Computed values

r²SCAN+rVV10 predicts that polar orthorhombic (Pca21) HfO2 with Gd on 6.25% of the cation sites and compensating vacancies on 1.56% of the O sites ((001) film at -2% biaxial strain, one quasi-random Hf30Gd2O63 cell, uniform polarization reversal with oxygen crossing the cation planes, through Pbcm) (remark: this method missed its lab check; real films switch at far lower fields) has an intrinsic switching field from the maximum slope of the energy path, forward of 21.1 MV/cm and an intrinsic switching field from the maximum slope of the energy path, backward of 20.5 MV/cm.
DFT (r2SCAN) gives polar orthorhombic (Pca21) Hf0.5Zr0.5O2 with Be on 3.12% of the cation sites and compensating vacancies on 1.56% of the O sites ((001) film at -2% biaxial strain, one quasi-random Zr16Hf15BeO63 cell, uniform polarization reversal with oxygen crossing the cation planes, through Pbcm) (remark: the same calculation in r2SCAN+rVV10 missed its lab check; real films switch at far lower fields) an intrinsic switching field from the maximum slope of the energy path, forward of 16.8 MV/cm and an intrinsic switching field from the maximum slope of the energy path, backward of 17.7 MV/cm.